We ran r2SCAN on tetragonal Sr2Ir3AuGe4 in P-4m2, No. 115 and found that its average partial charge on strontium by Bader partitioning is 1.41 e, its average partial charge on iridium by Bader partitioning is -1.09 e, its average partial charge on gold by Bader partitioning is -0.64 e and its average partial charge on germanium by Bader partitioning is 0.27 e.

When orthorhombic La3Cu2Ga9 in Immm, No. 71 is calculated with r2SCAN, the ħω_p is 3.62 eV, the root-mean-square Fermi velocity is 4.64 ×10⁵ m/s, the ρλ is 19.3 ×10⁻¹⁶ Ω m², the minimum plasma energy ħω_p is 3.27 eV, the highest plasma frequency ωp in any direction is 3.81 eV and the product of resistivity and electron mean free path along the most favourable axis is 17.1 ×10⁻¹⁶ Ω m².

When BaLa2TeO7 in P21/c is calculated with r2SCAN, the elastic constant C46 is -0.8 GPa.

When tetragonal Sr2Pd3CuSi4 in P-4m2, No. 115 is calculated with r2SCAN, the 4d-projected local density of states at the Fermi level per eV per strontium atom is 0.44, the 4d-projected local density of states at the Fermi level per eV per palladium atom is 0.22, the 3d-projected local density of states at the Fermi level per eV per copper atom is 0.16 and the 3p-projected local density of states at the Fermi level per eV per silicon atom is 0.50.